DFT results

LAK on r2SCAN geometries run on a-InGaZnO4 obtained at a quenching rate of 270 K ps⁻¹, Ga atom (bonded to 4 O; 3.09 Å from the defect) at interstitial H (charge -1; as a hydroxyl; nearest metals Zn at 2.5 Å, In at 2.7 Å, Ga at 2.9 Å, In at 3.0 Å and In at 3.0 Å) (remark: such values missed their lab check; a learned potential made the glass; it may ionize in a larger cell; metals trap two of the electrons, and in HSE06 such forms are almost never as stable as charge +1) finished: nuclear quadrupole coupling constant C_Q of ⁷¹Ga = -18.3 MHz
LAK on r2SCAN geometries run on non-crystalline Ga2O3, Ga atom (bonded to 4 O; 2.46 Å from the defect) at interstitial H (charge +1; as a hydroxyl; nearest metals Ga at 2.4 Å, Ga at 2.5 Å, Ga at 2.8 Å, Ga at 3.3 Å and Ga at 3.3 Å) (remark: such values missed their lab check; a learned potential made the glass; includes a lasting rearrangement of the glass) finished: nuclear quadrupole coupling constant C_Q of ⁷¹Ga = -27.6 MHz